## Sc2Cu2In [P4/mbm], (111) surface
r2SCAN meta-GGA results
work function: 3.57 eV

## orthorhombic IrSbS [Pca21]
r2SCAN+rVV10 results
density: 10.36 g/cm³
energy above competing phases: -117 meV/atom
cohesive energy: 5.09 eV/atom
measured: IrSbS (pyrite type, P213): density = 10.45 g/cm³ (298 K, ordered, X-ray density)

## Sc7Pt2S2 [C2/m]
r2SCAN meta-GGA results
largest atomic moment: 0.31 μB
magnetisation: 0.00 T
size of the spin polarisation at Fermi level: 0.00 %
lead of parallel spins over the best other order: -11 meV per magnetic atom

## hexagonal NaNbSe2 [P63/mmc], interstitial H atom
r2SCAN+rVV10, against HSE06's band edges results
defect's deepest level, from the nearer band edge: 0.15 eV
defect's donor level, below the conduction-band bottom: 0.15 eV
formation energy of interstitial H⁺ at the valence-band top: 0.72 eV